tetragonal Rb2KScF6 was studied in DFT (r2SCAN), where its ε_s equals 7.8.
monoclinic Y3Sc6Tl2PbC3 (C2/m) was studied in DFT (r2SCAN), where its product λ⟨ω²⟩ of EPC constant and mean square phonon frequency equals 121 meV² and its ω_log (r2SCAN) equals 25.4 meV.
tetragonal BaCaCd (I4mm) (wavelength: 532, thickness: 10) was studied in DFT-PBEsol, where its lowest plasma energy ħω_p over all polarisations equals 3.28 eV, its 532 nm reflectivity equals 59 %, its −ε_1/ε_2 at 532 nm equals 0.77, its lightness L* equals 81, its a* equals 1 and its CIE b* equals 6.
tetragonal CaMgPb2 (P4/mmm) was studied in DFT-PBEsol, where its average volume per atom equals 26.7 Å³ per atom.
Within r2SCAN+rVV10, averaged at 300 K, tetragonal Li2BaSnS4 (I-42m) is found to have a mean hole effective mass m_h* of 1.04 m0.
Within DFT (r2SCAN), cubic BaPdBi (P213) is found to have an average volume per atom of 32.3 Å³ per atom.
Within DFT-PBE, trigonal barium zinc oxide (BaZnO2) (P3121) is found to have a maximum eigenvalue of the hole effective-mass tensor of 5.74 m0, a m*_DOS,h of 6.83 m0, a splitting between the top two valence bands at the VBM of 0.05 eV and a smallest energy separation to the next band among states near the valence band maximum of 0.00 eV.
Within DFT (r2SCAN), rhombohedral Li6Pt7Al16 (R-3m) is found to have an enthalpy of formation of -0.78 eV per atom.
orthorhombic Pb2OSe (Pmmn) was studied in hybrid DFT (HSE06), where its theoretical smallest direct gap equals 1.73 eV.
Within hybrid DFT (HSE06), rhombohedral CsInO2 (R-3m) is found to have a theoretical smallest direct gap of 3.69 eV.
rhombohedral barium metatitanate was studied in DD-RSH-CAM with spin-orbit coupling, where its theoretical band gap equals 4.94 eV. Experiment gives BaTiO3 (P4mm) a band gap of 3.05 eV (ceramic, 298 K).
Ac3BeAlS7 (P63) was studied in DFT (r2SCAN), where its enthalpy of formation equals -2.02 eV per atom.
cubic Mo3Zn2C (P4132) was studied in DFT (r2SCAN), where its net magnetization equals 0.00 μ_B/atom.
Within DFT-PBEsol, cubic Li3Sn (Fm-3m) (wavelength: 555, thickness: 10) is found to have a lowest plasma energy ħω_p over all polarisations of 5.84 eV, a second-largest principal plasma energy ħω_p as a fraction of the largest of 1, a width of the transparency window above the lowest plasmon of 0.58 eV, a 555 nm reflectivity of 12 %, a −ε_1/ε_2 at 555 nm of 0.00 and a lightness L* of 46.
Within DFT (r2SCAN), NbPtSn (F-43m) is found to have an enthalpy of formation of -0.42 eV per atom.
tetragonal AuAlTe2 (I-42d) was studied in r2SCAN+D4, where its enthalpy of formation equals -0.32 eV per atom.